Calculated properties

We ran transition-state theory on optB88-vdW//r²SCAN+rVV10 (no better than guessing on published processes) on the initial uptake of tetrakis(dimethylamido)titanium with no inhibitor on bare Co(0001) versus amorphous SiO2 with 4.1 OH per nm² (precursor at 10 Pa) (remark: r2SCAN+rVV10 missed its lab check on sticking probabilities; first steps on ideal surfaces, not a film's selectivity; one patch of a glass that a learned potential made; the slab has a lower form; this approach missed its lab check on selectivity; uptake on Co(0001) may be too high; uptake on SiO2 may be too high) and found that its log10 of the ratio of the uptake rate on Co(0001) to that on SiO2 at 150 °C is 0.0, its log10 of the ratio of the uptake rate on Co(0001) to that on SiO2 at 250 °C is 0.0 and its log10 of the ratio of the uptake rate on Co(0001) to that on SiO2 at 350 °C is 0.0.